copper diphosphide (space group P2<sub>1</sub>/c); r²SCAN; heat of formation: -0.2 eV atom⁻¹; vs experiment: formation enthalpy = -121 kJ/mol (298 K)
potassium ruthenium phosphide (KRuP) (space group P4/nmm); r2SCAN+rVV10; heat of formation: -0.6 eV atom⁻¹
scandium gallium nitride (Sc<sub>3</sub>GaN<sub>2</sub>) (space group P6<sub>3</sub>/mmc); r²SCAN; heat of formation: -1.6 eV atom⁻¹
Sr-Pt compound Sr<sub>2</sub>Pt (space group R-3m); optB86b-vdW; heat of formation: -0.6 eV atom⁻¹
Mo-Ga compound MoGa<sub>2</sub> (space group Fddd); r²SCAN; heat of formation: -0.1 eV atom⁻¹
Al2Mo3O12 (space group Pbcn); r2SCAN+U; heat of formation: -2.4 eV atom⁻¹
mercury zinc sulfide (HgZnS<sub>2</sub>) (space group I-42d); r²SCAN; heat of formation: -0.6 eV atom⁻¹
cesium tin phosphide (Cs<sub>2</sub>SnP<sub>2</sub>) (space group Ibam); r2SCAN+rVV10; heat of formation: -0.5 eV atom⁻¹
Ag₂HgSnTe₃S (space group P1, no. 1); r2SCAN+rVV10; heat of formation: -0.2 eV atom⁻¹
Ba<sub>8</sub>Zn<sub>7</sub>Mo(CO<sub>3</sub>)<sub>8</sub>F<sub>16</sub> (space group Pm); r²SCAN; heat of formation: -2.5 eV atom⁻¹
gallium titanium oxide (Ga<sub>4</sub>TiO<sub>8</sub>) (space group Cmc2<sub>1</sub>), spin-restricted; r²SCAN; heat of formation: -2.3 eV atom⁻¹
CaAl<sub>2</sub>Si<sub>6</sub>O<sub>16</sub> (space group P1); r²SCAN; heat of formation: -3.1 eV atom⁻¹; vs experiment: CaAl2Si6O16 (phase not stated): formation enthalpy = -1828 kcal/mol (298 K)
Sc-Fe-Ga compound Sc<sub>4</sub>FeGa<sub>12</sub> (space group Im-3m); r²SCAN; heat of formation: -0.5 eV atom⁻¹
In4GeS3 (space group I4/mmm); r²SCAN; heat of formation: -0.4 eV atom⁻¹
beta-GaAlO<sub>3</sub>; r2SCAN+rVV10; heat of formation: -2.8 eV atom⁻¹
Cs<sub>12</sub>Pb<sub>11</sub>AlBr<sub>24</sub>Cl<sub>12</sub> (space group Cm); HSEsol; heat of formation: -1.5 eV atom⁻¹
zirconium cobalt germanide (Zr<sub>3</sub>Co<sub>4</sub>Ge<sub>4</sub>) (space group Immm); r²SCAN; heat of formation: -0.6 eV atom⁻¹
Tl2Mg2S5 (space group P-3m1); r2SCAN+rVV10; heat of formation: -0.8 eV atom⁻¹
gallium aluminum telluride (Ga<sub>2</sub>AlTe<sub>3</sub>) (space group C2/m); r²SCAN; heat of formation: -0.5 eV atom⁻¹
scandium silicide (Sc<sub>3</sub>Si<sub>5</sub>) (space group P-62m); r2SCAN+rVV10; heat of formation: -0.7 eV atom⁻¹; vs experiment: Sc3Si5 (AlB2 type, P6/mmm): formation enthalpy = -569 kJ/mol, or -0.737 eV/atom (298 K)
Ti32BN40 (space group P1), no spin; r²SCAN; heat of formation: -1.7 eV atom⁻¹
scandium sulfide (Sc<sub>2</sub>S) (space group P4/nmm); r²SCAN; heat of formation: -1.4 eV atom⁻¹
ZnMnGeO<sub>4</sub> (space group Pnma); HSE06; heat of formation: -1.7 eV atom⁻¹
Ba-Sr-Ag compound BaSr<sub>3</sub>Ag<sub>4</sub> (space group Pm); r²SCAN; heat of formation: -0.3 eV atom⁻¹